First-principles data

When a surface F atom (bonded to Hf; 0.5 Å below the adsorbate-free surface's top heavy atom) beside intact adsorbed WF6 on F-terminated m-HfO2(-111) (18.3 F nm⁻²) (θ = 0.76 nm⁻²) is calculated with PBEsol ΔSCF on r2SCAN+rVV10 geometries (remark: its lab check passed, but had no case like this; the surface is metastable, as it has a lower form; a bond of the surface opens), the F 1s BE (vs. E_vac of the adsorbate-free surface, one-point calibration to experiment) is 691.10 eV.
When an F atom (bonded to Mo, and to 2 La of the surface) of intact adsorbed MoF6 on hydroxylated h-La2O3(0001) with 10.0 OH nm⁻² (θ = 0.83 nm⁻²) is calculated with r2SCAN ΔSCF on r2SCAN+rVV10 geometries (remark: its lab check passed, but had no case like this; one of several forms of this termination; the surface is metastable, as it has a lower form; a bond of the surface opens; a little less sure, as it converged slowly), the F 1s BE (vs. E_vac of the adsorbate-free surface, one-point calibration to experiment) is 688.19 eV.
When an F atom (in C5H2F6O2; bonded to C; F-C 1.34 Å; one of 3 alike) of reacted hexafluoroacetylacetone (enol) (inserted into a surface Si-Si bond) on Si(100)-(2×1), with one F on each dimer atom (coverage 0.85 per nm²) is calculated with HSE06 ΔSCF on r2SCAN+rVV10 geometries (remark: its lab check passed, but had no case like this; other products may be lower), the F 1s BE (vs. E_vac of the adsorbate-free surface, one-point calibration to experiment) is 693.13 eV.